Computed values

- Au3PtSr6 (space group P21/c): r²SCAN mean atoms-in-molecules (AIM) basin volume for Sr 24.3 Å3, mean atoms-in-molecules (AIM) basin volume for Pt 47.8 Å3, mean atoms-in-molecules (AIM) basin volume for Au 51.9 Å3
- Cu5Mg (space group P-62m): r²SCAN Cu-3d N(E_F) per eV per Cu atom 0.082
- SrMgIn (space group P-62m): r²SCAN magnetization M 0.0 μB/atom
- Al2BaSb2O7 (space group R32): r²SCAN effective mass of electrons 0.89 mₑ
- Cu3SiSe2S2 (space group C2): r²SCAN Drude plasma frequency 2.58 eV, root-mean-square Fermi velocity 2.48 ×10⁵ m/s, ρλ 20.2 ×10⁻¹⁶ Ω m², min. plasma freq. 2.49 eV, ħω_p (max) 2.65 eV, product of resistivity and electron mean free path along the most favourable axis 18.5 ×10⁻¹⁶ Ω m²
- Au3Sr3Ba (space group Cmcm): r²SCAN bare Drude plasma energy 2.29 eV, lowest of the three principal unscreened plasma energies 1.96 eV, lowest plasmon excitation energy 3.34 eV, width Δ(ħω) of the transparency band above the plasmon 0.00 eV, plasmonic quality factor −ε_1/ε_2 at 633 nm 0.90, fraction of incident sunlight absorbed by an opaque specimen 39 %
- C14H34N4O4 (space group P-1): r2SCAN + SOC electronic band gap at the r2SCAN+SOC level 6.06 eV
- Sr2IO5 (space group C2): r²SCAN largest sphere-integrated spin magnetic moment 0.17 μ_B